[r2SCAN with the RPA's correction] Al2PdNiSi2 (P-4m2, no. 115), neutral nickel vacancy defect: RPA-corrected nickel vacancy formation energy = 1.74 eV